crystal, symmetry, functional, result
rhombohedral Cr₂PCl, R3m, RPBE, magnetization M 2.0 μB/atom
rhombohedral ordered In₀.₅Ga₀.₅Se, R3m, PBE+D3(BJ), V/N 27 Å3/atom